First-principles data

polar Pca2_1 Hf0.5Zr0.5O2(001) slab between the (110) faces of two tungsten electrodes shorted together, 8 cation planes thick, ordered alloy, bcc W strained to fit the film, abrupt single-domain model, polarization counted from cubic fluorite, with W in place of all the outermost cations and 1 O added for each outermost cation at its top interface, polarized toward the top interface by r2SCAN+rVV10 (remark: not checked against measurements) → out-of-plane zero-field polarization of the structure in the film's middle (counted from cubic fluorite) 54.5 μC/cm², electric displacement field in the film's middle 54.0 μC/cm², out-of-plane strain in the film's middle (relative to the bulk at the same in-plane lattice) -0.1 %, mean out-of-plane polar cation-anion offset in the bulk 0.29 Å
short-circuited capacitor of tetragonal P4mm BaTiO3(001) with Co-terminated CoAl(001) electrodes, 17 cation layers, TiO2-terminated, CsCl-type CoAl strained to match the film, abrupt interfaces, single domain by r2SCAN+rVV10 (remark: not checked against measurements; carriers spilled into the film in r2SCAN+rVV10, so barriers and fields reflect a pinned band edge, not the interface) → out-of-plane zero-field polarization of the structure in the film's middle 28.4 μC/cm², electric displacement field in the film's middle 27.5 μC/cm²
a shorted capacitor of wurtzite AlN (0001) between Ru(0001) electrodes, 10 cation planes thick, hcp Ru strained to fit the film, abrupt single-domain model by r2SCAN+rVV10 (remark: not checked against measurements) → out-of-plane zero-field polarization of the structure in the film's middle (counted from the layered hexagonal structure) 135.5 μC/cm², out-of-plane strain in the film's middle (relative to the bulk at the same in-plane lattice) 0.1 %, mean out-of-plane polar cation-anion offset in the bulk 0.59 Å
short-circuited metal-insulator-metal stack of hexagonal wurtzite AlN(0001) with VO2-terminated SrVO3(001) on both sides, 8 cation layers in the film, cubic perovskite-type SrVO3 strained to the film's in-plane lattice, sharp-interface monodomain model by r2SCAN+rVV10 (remark: not checked against measurements; an electrode reconstructed) → out-of-plane zero-field polarization of the structure in the film's middle (counted from the layered hexagonal structure) 130.4 μC/cm², out-of-plane strain in the film's middle (relative to the bulk at the same in-plane lattice) -0.4 %
a shorted capacitor of polar (Pca21) HfO2 (001) between W(110) electrodes, 6 cation planes thick, bcc W strained to fit the film, abrupt single-domain model, polarization counted from cubic fluorite by r2SCAN+rVV10 (remark: not checked against measurements; the film is so thin that its interfaces distort its middle) → out-of-plane zero-field polarization of the structure in the film's middle (counted from cubic fluorite) 58.8 μC/cm², electric displacement field in the film's middle 59.7 μC/cm², out-of-plane strain in the film's middle (relative to the bulk at the same in-plane lattice) -0.5 %
wurtzite AlN(0001) capacitor with short-circuited Ir(001) electrodes, thickness = 8 cation planes, misfit strain applied to the fcc Ir electrodes, abrupt interfaces and a single domain assumed by r2SCAN+rVV10 (remark: not checked against measurements) → out-of-plane zero-field polarization of the structure in the film's middle (counted from the layered hexagonal structure) 136.5 μC/cm², electric displacement field in the film's middle 137.8 μC/cm², out-of-plane strain in the film's middle (relative to the bulk at the same in-plane lattice) 0.0 %, mean out-of-plane polar cation-anion offset in the bulk 0.59 Å
wurtzite Ga0.67Sc0.33N(0001) capacitor with short-circuited Al(111) electrodes, 8 cation planes thick, ordered alloy with zigzag chains of the rarer cation, fcc Al strained to fit the film, single domain by r2SCAN+rVV10 (remark: not checked against measurements; an electrode reconstructed; an interface reacted) → out-of-plane zero-field polarization of the structure in the film's middle (counted from the layered hexagonal structure) 116.8 μC/cm², electric displacement field in the film's middle 117.6 μC/cm², out-of-plane strain in the film's middle (relative to the bulk at the same in-plane lattice) 0.2 %
wurtzite Al0.86Sc0.14N(0001) capacitor with short-circuited Mo(111) electrodes, 8 cation monolayers, alloy ordered with zigzag chains of the minor cation, misfit taken up by straining the bcc Mo, atomically abrupt interfaces, no domain walls by r2SCAN+rVV10 (remark: not checked against measurements; the electrode is strained by up to 5.8%) → out-of-plane zero-field polarization of the structure in the film's middle (counted from the layered hexagonal structure) 123.7 μC/cm², electric displacement field in the film's middle 123.1 μC/cm², out-of-plane strain in the film's middle (relative to the bulk at the same in-plane lattice) -0.1 %
zero-bias junction of w-ZnO(0001) with Nb-terminated NbN(111) on both sides, 8 cation planes across the film, misfit taken up by straining the rock-salt NbN, single-domain configuration by r2SCAN+rVV10 (remark: not checked against measurements; an interface reacted; carriers spilled into the film in r2SCAN+rVV10, so barriers and fields reflect a pinned band edge, not the interface) → out-of-plane zero-field polarization of the structure in the film's middle (counted from the layered hexagonal structure) 88.0 μC/cm², electric displacement field in the film's middle 90.5 μC/cm²
a shorted capacitor of tetragonal (P4mm) PbTiO3 (001) between Pt(001) electrodes, 17 cation planes thick, ending in TiO2, fcc Pt strained to fit the film, abrupt single-domain model, with Nb in place of all the outermost cations at its top interface, polarized toward the top interface by r2SCAN+rVV10 (remark: not checked against measurements) → out-of-plane zero-field polarization of the structure in the film's middle 90.3 μC/cm², electric displacement field in the film's middle 90.1 μC/cm², out-of-plane strain in the film's middle (relative to the bulk at the same in-plane lattice) -0.2 %, mean out-of-plane polar cation-anion offset in the bulk 0.41 Å
short-circuited capacitor of tetragonal P4mm PbTiO3(001) with Rh-terminated RhAl(001) electrodes, 16 cation planes thick, ending in TiO2 below and PbO above, CsCl-type RhAl strained to fit the film, abrupt single-domain model, polarized away from the top interface by r2SCAN+rVV10 (remark: not checked against measurements; the electrode is strained by up to 7.8%; carriers spilled into the film in r2SCAN+rVV10, so barriers and fields reflect a pinned band edge, not the interface) → out-of-plane zero-field polarization of the structure in the film's middle 72.7 μC/cm², electric displacement field in the film's middle 70.4 μC/cm²
polar Pca2_1 Hf0.5Zr0.5O2(001) slab between the (110) faces of two molybdenum electrodes shorted together, thickness 6 cation planes, chemically ordered alloy, bcc-Mo strained in plane to the ferroelectric, atomically sharp interfaces, monodomain, polarization with respect to the cubic fluorite phase by r2SCAN+rVV10 (remark: not checked against measurements; the film is so thin that its interfaces distort its middle) → out-of-plane zero-field polarization of the structure in the film's middle (counted from cubic fluorite) 52.6 μC/cm², electric displacement field in the film's middle 52.0 μC/cm², out-of-plane strain in the film's middle (relative to the bulk at the same in-plane lattice) -0.1 %